Rb₃Mn₂I₂Cl₅ in I4/mmm
functional: r²SCAN+U+rVV10
atomic volume: 29.9 Å³/atom